{"formula": "Zr8Ge2C3N3", "sg": "P-3m1", "case": "neutral Ge vacancy, 48-atom cell", "xc": "HSE06", "average DOS within approximately ±0.4 eV of the Fermi level [states/eV per atom]": 0.270}